DFT results

According to r2SCAN+rVV10, GeH4 adsorbed on bare rutile TiO2(110) (coverage 0.87 per nm², intact) (remark: at best metastable, as a reacted form is lower in r2SCAN+rVV10) has a shortest bond from adsorbate H to surface Ti of 2.41 Å and a largest change in Ge-H bond length on adsorption of 0.018 Å.